Computed values

InP3 (R-3m)
functional: r2SCAN
resistivity at 300 K of a square wire 8 nm wide in r2SCAN: 195.5 μΩ cm

C15 Pd₂Ca (Fd-3m)
functional: r2SCAN
resistivity at 300 K of a square wire 8 nm wide in r2SCAN: 42.2 μΩ cm

In₃Mg₄N (P-3m1)
functional: r2SCAN
resistivity at 300 K of a square wire 8 nm wide in r2SCAN: 21.7 μΩ cm

Al₂GaLu (P4/mmm)
functional: r2SCAN
resistivity at 300 K of a square wire 8 nm wide in r2SCAN: 23.4 μΩ cm

AlLu₂Li (Fm-3m)
functional: r2SCAN
resistivity at 300 K of a square wire 8 nm wide in r2SCAN: 82.4 μΩ cm

Ag₂PtLi₂ (R-3m)
functional: r2SCAN
resistivity at 300 K of a square wire 8 nm wide in r2SCAN: 7.3 μΩ cm

Ru₃CeC (Pm-3m)
functional: r2SCAN
resistivity at 300 K of a square wire 8 nm wide in r2SCAN: 40.1 μΩ cm

ReWTa₂ (Fm-3m)
functional: r2SCAN
resistivity at 300 K of a square wire 8 nm wide in r2SCAN: 17.0 μΩ cm